| Crystal | Case | Theory | Remark | Distance of closest approach r0 at E = 1000 eV [Å] | Distance of closest approach r0 at E = 3000 eV [Å] |
|---|---|---|---|---|---|
| neutral As atom interacting with a neutral Cs atom in vacuum | lowest state found, head-on (180° c.m. scattering), c.m. energies | scalar-relativistic Hartree-Fock | not checked against measurements | 0.677 | 0.4756 |